According to DFT-PBEsol, WMo4Si3 in I4/mcm (+1.5% shear strain between [100] and [001]) has a N(E) within ~0.4 eV of E$_F$ of 0.659 states/eV per atom, a total energy per atom referenced to zero strain of 1.084 meV/atom and a shear component of the stress tensor of 1.647 GPa.
At the SOGGA level, Eu2Rh2Al8SiGe3 in I4mm shows a N(E) within ~0.4 eV of E$_F$ of 0.656 states/eV per atom, a spin polarisation of the electronic states near the Fermi level of 64.50 % and a maximum local spin moment of 6.508 Bohr magnetons.
At the DFT-r2SCAN level, tetragonal VPd in P4/mmm (keeping the VAu lattice) shows a N(E) within ~0.4 eV of E$_F$ of 1.161 states/eV per atom.
At the DFT (LDA) level, C6H12AgN2O8 in P-1 (pressure: 4 GPa) (remark: doubtful: the average over energy may be far from the value at the Fermi level itself, and can even change the other way) shows a N(E) within ~0.4 eV of E$_F$ of 0.097 states/eV per atom.